DFT results

Within TASK on r2SCAN geometries, InAs (F-43m) with Be on 3.7% of the In sites (6.6×10²⁰ cm⁻³) (periodic array of neutral dopants, at the undoped r2SCAN+rVV10 lattice, no spin-orbit coupling) (remark: not checked against measurements) is found to have a band velocity relative to the undoped band's (corrected for the array's band folding, at the Fermi surface) of 0.97, a spectral weight kept by the unfolded band (at the Fermi surface) of 98 %, a share of the band on Be (at the Fermi surface) of 0.4 % and a share of the band on the replaced atom before doping (at the Fermi surface) of 0.9 %.
Within TASK on r2SCAN geometries, InAs (F-43m) with Se replacing 1.56% of the As atoms (2.8×10²⁰ cm⁻³) (neutral dopants in a periodic supercell, lattice constants fixed at the undoped r2SCAN+rVV10 values, without SOC) (remark: not checked against measurements) is found to have a band velocity relative to the undoped band's (corrected for the array's band folding, at the Fermi surface) of 0.99, a spectral weight kept by the unfolded band (at the Fermi surface) of 98 %, a share of the band on Se (at the Fermi surface) of 1.8 % and a share of the band on the replaced atom before doping (at the Fermi surface) of 0.7 %.
InP (F-43m) with Sn replacing 1.56% of the In atoms (3.1×10²⁰ cm⁻³) (neutral dopants in a periodic supercell, lattice constants fixed at the undoped r2SCAN+rVV10 values, without SOC) was studied in r2SCAN meta-GGA (remark: not checked against measurements; the band is ill-defined at some k-points), where its band velocity relative to the undoped band's (corrected for the array's band folding, at the Fermi surface) equals 1.03, its spectral weight kept by the unfolded band (at the Fermi surface) equals 95 %, its share of the band on Sn (at the Fermi surface) equals 6.2 % and its share of the band on the replaced atom before doping (at the Fermi surface) equals 1.0 %.
Within LAK on r2SCAN geometries, 4H-SiC (P63mc) with Sn on 2.08% of the Si sites (1.0×10²¹ cm⁻³) (periodic array of neutral dopants, site beside 4 C (hexagonal), at the undoped r2SCAN lattice, site symmetry 3m, no spin-orbit coupling) (remark: not checked against measurements; another form is close in energy, and other methods may prefer it) is found to have a band velocity relative to the undoped band's (corrected for the array's band folding, conduction band, at the level that one electron per dopant would reach) of 1, a spectral weight kept by the unfolded band (conduction band, at the level that one electron per dopant would reach) of 98 %, a share of the band on Sn (conduction band, at the level that one electron per dopant would reach) of 1.4 % and a share of the band on the replaced atom before doping (conduction band, at the level that one electron per dopant would reach) of 1.6 %.
3C-SiC (F-43m) with Te on 3.12% of the C sites (1.5×10²¹ cm⁻³) (periodic array of neutral dopants, at the undoped r2SCAN lattice, no spin-orbit coupling) was studied in LAK on r2SCAN geometries (remark: not checked against measurements; the mass is rough, as the band is strongly mixed), where its band velocity relative to the undoped band's (corrected for the array's band folding, at the Fermi surface) equals 1.
Te-substituted InAs (F-43m, As-site dopant fraction 6.25%, dopant concentration 1.1×10²¹ cm⁻³) (neutral dopants in a periodic supercell, lattice constants fixed at the undoped r2SCAN+rVV10 values, without SOC) was studied in LAK on r2SCAN geometries (remark: not checked against measurements), where its band velocity relative to the undoped band's (corrected for the array's band folding, at the Fermi surface) equals 1, its spectral weight kept by the unfolded band (at the Fermi surface) equals 97 %, its share of the band on Te (at the Fermi surface) equals 2.8 % and its share of the band on the replaced atom before doping (at the Fermi surface) equals 2.9 %.
InAs (F-43m) with Sn replacing 3.12% of the In atoms (5.6×10²⁰ cm⁻³) (neutral dopants in a periodic supercell, lattice constants fixed at the undoped r2SCAN+rVV10 values, without SOC) was studied in HSE06 on r2SCAN geometries (remark: not checked against measurements), where its band velocity relative to the undoped band's (corrected for the array's band folding, at the Fermi surface) equals 0.97, its spectral weight kept by the unfolded band (at the Fermi surface) equals 81 %, its share of the band on Sn (at the Fermi surface) equals 5.8 % and its share of the band on the replaced atom before doping (at the Fermi surface) equals 1.9 %.
Within HSE06 on r2SCAN geometries, Lu-doped InGaZnO₄ (R3m, 25% of In sites substituted, 3.1×10²¹ cm⁻³) (crystal with separate Ga and Zn layers, neutral dopants in a periodic supercell, undoped r2SCAN lattice parameters, without SOC) (remark: not checked against measurements) is found to have a band velocity relative to the undoped band's (corrected for the array's band folding, conduction band, at the level that one electron per dopant would reach) of 0.99, a spectral weight kept by the unfolded band (conduction band, at the level that one electron per dopant would reach) of 95 %, a share of the band on Lu (conduction band, at the level that one electron per dopant would reach) of 1.9 % and a share of the band on the replaced atom before doping (conduction band, at the level that one electron per dopant would reach) of 5.7 %.
Within LAK on r2SCAN geometries, Hf-doped SnO₂ (P42/mnm, 2.08% of Sn sites substituted, 5.7×10²⁰ cm⁻³) (periodic neutral impurities, r2SCAN lattice of the undoped host, spin-orbit coupling neglected) (remark: not checked against measurements) is found to have a band velocity relative to the undoped band's (corrected for the array's band folding, conduction band, at the level that one electron per dopant would reach) of 0.99, a spectral weight kept by the unfolded band (conduction band, at the level that one electron per dopant would reach) of 98 %, a share of the band on Hf (conduction band, at the level that one electron per dopant would reach) of 0.2 % and a share of the band on the replaced atom before doping (conduction band, at the level that one electron per dopant would reach) of 1.2 %.
Within TASK on r2SCAN geometries, GaN (P63mc) with Mg on 6.25% of the Ga sites (2.7×10²¹ cm⁻³) (periodic array of neutral dopants, at the undoped r2SCAN lattice, no spin-orbit coupling) (remark: not checked against measurements; the mass is rough, as the band is strongly mixed) is found to have a band velocity relative to the undoped band's (corrected for the array's band folding, at the Fermi surface) of 0.80.
Within TASK on r2SCAN geometries, Te-doped 4H-SiC (P6₃mc, 0.781% of Si sites substituted, 3.8×10²⁰ cm⁻³) (dopants: neutral and periodic, site: hexagonal, neighbors: 4 C, lattice: undoped r2SCAN, site symmetry: 3m, SOC: off) (remark: not checked against measurements; another form is close in energy, and other methods may prefer it) is found to have a band velocity relative to the undoped band's (corrected for the array's band folding, conduction band, at the level that one electron per dopant would reach) of 0.93, a spectral weight kept by the unfolded band (conduction band, at the level that one electron per dopant would reach) of 89 %, a share of the band on Te (conduction band, at the level that one electron per dopant would reach) of 3.1 % and a share of the band on the replaced atom before doping (conduction band, at the level that one electron per dopant would reach) of 0.6 %.
Within LAK on r2SCAN geometries, Si-doped In₂O₃ (Ia-3, 9.5×10²⁰ cm⁻³, 3.12% of In sites substituted) (periodic neutral impurity centers of point group -3, first coordination shell of 6 O, pristine r2SCAN lattice vectors, non-SOC calculation) (remark: not checked against measurements; another form is close in energy, and other methods may prefer it) is found to have a band velocity relative to the undoped band's (corrected for the array's band folding, at the Fermi surface) of 0.98, a spectral weight kept by the unfolded band (at the Fermi surface) of 97 %, a share of the band on Si (at the Fermi surface) of 0.8 % and a share of the band on the replaced atom before doping (at the Fermi surface) of 1.8 %.